Computed values

Experiment gives GaP0.5As0.5 (alloy, F-43m) a band gap of 2.05 eV. r2SCANh gives trigonal Ga2PAs (space group P3m1) a calculated band gap of 1.62 eV. GW (G₀W₀@PBE) gives monoclinic RbCs5I6 (space group P2/m) a calculated band gap of 5.62 eV.